Calculated properties

Q: What does DFT (r2SCAN) give for NiRhGa2 intermetallic (P4/mmm, no. 123)?
A: The mean atoms-in-molecules (AIM) basin volume for Ni is 12.1 Å³, the mean atoms-in-molecules (AIM) basin volume for Rh is 16.3 Å³ and the mean atoms-in-molecules (AIM) basin volume for Ga is 11.5 Å³.

Task: estimate the DFT (r2SCAN) result for the strontium gold zinc silicide Sr2Au4ZnSi3 (P-4m2, no. 115).
Answer: shear modulus 35.7 GPa, elastic modulus 95.0 GPa, ν 0.33, ρ_calc 9.19 g cm⁻³, bulk modulus −V(∂P/∂V) 91.9 GPa and AU 0.50

Q: What does r²SCAN+rVV10 give for C18H48GeSi4 (R3, no. 146)?
A: The volume per atom is 8.8 Å3/atom.

Q: What does DFT (r2SCAN) give for the barium calcium fluoride Ba2CaF6 (Immm, no. 71)?
A: The shear modulus is 24.9 GPa, the elastic modulus is 66.6 GPa, the ν is 0.34, the ρ_calc is 4.51 g cm⁻³, the bulk modulus −V(∂P/∂V) is 67.4 GPa and the AU is 0.41.

Task: estimate the r²SCAN+rVV10 result for the calcium tin telluride CaSn5Te6 (C2/m, no. 12).
Answer: electron band mass 0.21 m_e

Task: estimate the DFT (r2SCAN) result for YSc2Mg intermetallic (P4mm, no. 99).
Answer: real dielectric function ε1(633 nm) -0.28 and ε″(633 nm) 17

Task: estimate the DFT (r2SCAN) result for the copper rhodium oxide Cu3RhO6 (R3, no. 146).
Answer: effective mass of holes in the a–b plane 2.1 m_e and hole effective mass along the c axis 1.4 m_e

Task: estimate the DFT (r2SCAN) result for double perovskite NaLaMgWO6 (C2/m, no. 12).
Answer: magnitude of the La quadrupole coupling constant 67.9 MHz, highest La NQR frequency 14.3 MHz, principal EFG component Vzz at the Mg site -0.05 ×10²¹ V/m², η of the EFG at Mg 0.79, magnitude of the Mg quadrupole coupling constant 0.238 MHz and highest Mg NQR frequency 0.065 MHz

Q: What does r²SCAN+U give for Cu3Fe4CmO12 (Im-3, no. 204)?
A: The total magnetic moment is 0.00 μB per formula unit.

Q: What does r²SCAN+rVV10 give for the cesium thallium zinc chloride CsTlZn2Cl6 (C2/c, no. 15)?
A: The E_hull is 43 meV atom⁻¹, the atomisation energy per atom is 3.01 eV per atom, the ρ_calc is 3.62 g cm⁻³ and the energy of formation including the spin-orbit interaction is -1.554 eV per atom.

Task: estimate the r²SCAN+rVV10 result for the terbium osmium bromide Tb4OsBr4 (C2/c, no. 15).
Answer: 5d-projected electron count per Tb site in the occupied bands 2.0, centre of gravity of the occupied Tb 5d states with respect to the top of the valence band -2.60 eV, 5d-projected electron count per Os site in the occupied bands 6.9, centre of gravity of the occupied Os 5d states with respect to the top of the valence band -2.37 eV, 4p-projected electron count per Br site in the occupied bands 5.4 and centre of gravity of the occupied Br 4p states with respect to the top of the valence band -5.60 eV

Task: estimate the DFT (r2SCAN) result for La2Zn5In intermetallic (Cmcm, no. 63).
Answer: 5s-projected electron count per In site in the occupied bands 1.3, normalized first moment of the occupied In 5s projected density of states about EF -5.50 eV, 5p-projected electron count per In site in the occupied bands 2.8 and normalized first moment of the occupied In 5p projected density of states about EF -1.58 eV

Task: estimate the r²SCAN+rVV10 result for the potassium scandium neptunium selenide K2Sc2NpSe6 (C2/m, no. 12).
Answer: stiffness matrix element C11 79.2 GPa, stiffness matrix element C12 24.0 GPa, stiffness matrix element C13 16.8 GPa, stiffness matrix element C22 81.2 GPa, stiffness matrix element C23 18.5 GPa and stiffness matrix element C33 49.9 GPa

Q: What does DFT (r2SCAN) give for ErCu2PuO2S2 (P4mm, no. 99)?
A: The site-projected moment m(Pu), neglecting 4f moments is 4.29 μ_B.

Q: What does r²SCAN+U give for Ca2TiVO6 (P21/c)?
A: The bulk elastic modulus is 190 GPa.

Task: estimate the r²SCAN+rVV10 result for the potassium gadolinium chloride KGdCl4 (P-1, no. 2).
Answer: magnitude of the Gd quadrupole coupling constant 301 MHz and highest Gd NQR frequency 166 MHz

Q: What does r²SCAN+rVV10 give for Mg2SBr2 (P-3m1, no. 164)?
A: The enthalpy of formation is -1.70 eV per atom.

In the lab, C (diamond, Fd-3m) shows a band gap of 5.4 eV (298 K).
Q: What does hybrid DFT (HSE06) give for rhombohedral C60 polymer (carbon)?
A: The calculated energy band gap is 1.32 eV.

Task: estimate the r²SCAN+rVV10 result for C6H9F6NdO9 (P-1).
Answer: energy offset between the first and second valence bands 0.00 eV

Task: estimate the hybrid DFT (HSE06) result for the rubidium aluminum hydride Rb2AlH5 (P4/mmm, no. 123).
Answer: calculated minimum direct band gap 3.69 eV and calculated band-gap energy (incl. SOC) 3.24 eV

Q: What does DFT (r2SCAN) give for La4CoIn3 intermetallic (P4/mmm, no. 123)?
A: The plasma energy ħω_p is 3.28 eV, the RMS Fermi velocity is 4.73 ×10⁵ m/s, the electrical resistivity times electron MFP is 24.7 ×10⁻¹⁶ Ω m², the min. plasma freq. is 2.64 eV, the largest principal value of ωp is 3.55 eV and the ρλ product along the best axis is 20.7 ×10⁻¹⁶ Ω m².

Q: What does DFT (r2SCAN) give for CsPu2O8 (P1)?
A: The hole effective mass along the c axis is 16 m_e.

Task: estimate the DFT (r2SCAN) result for Ir-193 Moessbauer spectrometry of rubidium lithium iridium oxide RbLi6IrO6 (R-3m, no. 166).
Answer: Ir Mössbauer shift δ (w.r.t. Ir metal) -0.14 mm/s

Q: What does r²SCAN+rVV10 give for ordered Bi2Te1.5Se1.5 (R3m, no. 160)?
A: The 6s-projected electron count per Bi site in the occupied bands is 2.0, the centre of gravity of the occupied Bi 6s states with respect to the top of the valence band is -10.65 eV, the 6p-projected electron count per Bi site in the occupied bands is 2.5, the 5s-projected electron count per Te site in the occupied bands is 1.9, the centre of gravity of the occupied Te 5s states with respect to the top of the valence band is -10.67 eV and the 5p-projected electron count per Te site in the occupied bands is 4.3.

Task: estimate the r²SCAN+rVV10 result for LiLuP2S6 (C2/c, no. 15).
Answer: electron effective mass m* (in-plane) 0.86 m_e, density of states effective mass for electrons 2.0 m_e, effective conduction band density of states (300 K) 7.1e+19 cm⁻³, energy separation to the next conduction band 0.00 eV, effective hole mass 2.5 m_e and effective mass of holes within the layers 2.3 m_e

Task: estimate the DFT (r2SCAN) result for Zr2Cr4Al3C3 (C2/c).
Answer: zirconium 4d density of states at the Fermi energy per eV per zirconium atom 0.50, chromium 3d density of states at the Fermi energy per eV per chromium atom 0.79, aluminum 3p density of states at the Fermi energy per eV per aluminum atom 0.12 and carbon 2p density of states at the Fermi energy per eV per carbon atom 0.095

Task: estimate the DFT (r2SCAN) result for Ti2MnGa intermetallic (P4/mmm, no. 123) (remark: metallic, and in good metals electrons carry most of the heat).
Answer: B/G 2.41, longitudinal sound velocity vL 5.23 km/s, vt 2.70 km/s, mean sound velocity vm 3.03 km/s, Debye temperature 360 K and amorphous limit of the lattice thermal conductivity 0.95 W m⁻¹ K⁻¹

Task: estimate the DFT (r2SCAN) result for the gadolinium cobalt carbide GdCoC2 (Amm2, no. 38) (remark: metallic, and in good metals electrons carry most of the heat).
Answer: B/G 1.77, longitudinal sound velocity vL 6.11 km/s, vt 3.47 km/s, mean sound velocity vm 3.86 km/s, Debye temperature 498 K and amorphous limit of the lattice thermal conductivity 1.4 W m⁻¹ K⁻¹

Q: What does DFT (r2SCAN) give for Zr5Fe (C2/m)?
A: The stiffness matrix element C11 is 162 GPa, the stiffness matrix element C12 is 64.7 GPa, the stiffness matrix element C13 is 62.2 GPa, the stiffness matrix element C22 is 170 GPa, the stiffness matrix element C23 is 71.1 GPa and the stiffness matrix element C33 is 146 GPa.

Q: What does DFT (r2SCAN) give for ordered ZnIn0.5Al0.5 (R-3m, no. 166)?
A: The volume-specific absorption cross-section σ_abs/V of a small sphere in H₂O (400–700 nm) is 3.8 μm²/μm³ and the volume-specific absorption cross-section σ_abs/V of a small sphere in H₂O (700–1350 nm) is 1.9 μm²/μm³.

Task: estimate the DFT (r2SCAN) result for the potassium ruthenium oxide K2RuO3 (P63/m, no. 176).
Answer: E_hull 21 meV atom⁻¹, atomisation energy per atom 4.17 eV per atom and ρ_calc 2.97 g cm⁻³

Task: estimate the r²SCAN shifted to the HSE06 gap result for Lu4N2S3 (C2/m).
Answer: n (λ = 589 nm, E at 53° to c) 2.51, refractive index at 589 nm in a direction 15° from the a axis 2.59 and RI at 589 nm (along b) 2.59